Computed values

According to r2SCAN, YB6 (space group Pm-3m, #221) (-1% isotropic strain within the (110) plane) has an electronic DOS in a window of about ±0.2 eV centered on the Fermi energy of 0.117 states/eV per atom, an energy relative to the unstrained structure of 2.046 meV atom⁻¹ and an average in-plane normal stress (+ tensile, − compressive) of -3.279 GPa.
At the PBEsol level, Ba2CdN2 (space group I4/mmm, #139) (under uniaxial strain of +1% in the [110] direction) (remark: doubtful: the gap is so narrow that the bands may be inverted) shows a directional harmonic mean hole mass ⟨1/mh*⟩⁻¹ of 0.666 m0.
At the SevenNet-0 (machine-learned potential) level, CoPt4Ni3Si4 (space group Pm, #6) (-1.5% isotropic strain within the (001) plane) shows a volume of 12.8 Å³ per atom.
According to rev-vdW-DF2, ZrPt2S3Se3 (space group P3m1, #156) (remark: doubtful: the gap is so narrow that the bands may be crossed or inverted) has a calculated band gap Eg of 0.10 eV.